| Formula | Symmetry | System | Functional | Calculated Eg (direct) [eV] |
|---|---|---|---|---|
| AgAlO2 | P63/mmc | +3% uniaxial strain along [0001] | GLLB-SC | 2.973 |
| tetragonal Cs2PbCl4Br2 | #139 | - | DFT (r2SCAN) | 1.168 |